| Formula | Symmetry | Theory | net magnetization [μB/atom] |
|---|---|---|---|
| orthorhombic BiCsPb | Imm2 | r²SCAN | 0.00 |
| monoclinic Cl6CuZr | C2 | r²SCAN | 0.00 |
| monoclinic Cs2O5Ti2 | C2/m | r²SCAN | 0.00 |
| cubic AgF8Ru | Fd-3m | GGA-PBE | 0.10 |
| tetragonal F6K2NiPd | P4/nbm | r2SCAN+U | 0.00 |
| GdSc2GaAl | P42nm | r²SCAN | 1.99 |
| cubic Cs2MoO4 | Fd-3m | HSE | 0.00 |
| pyrite-type NiS2 | Pa-3 | r²SCAN | 0.00 |